DFT results

Rb2BeZnP2 (Pmma)
functional: the study of doping limits (r2SCAN, against HSE06's band edges)
p-type doping limit above the valence-band top: -0.55 eV
n-type doping limit below the conduction-band bottom: -0.30 eV

Mg15RuS16 (Im-3m)
functional: the study of doping limits (r2SCAN+rVV10, against HSE06's band edges)
p-type doping limit above the valence-band top: -0.34 eV
n-type doping limit below the conduction-band bottom: 2.00 eV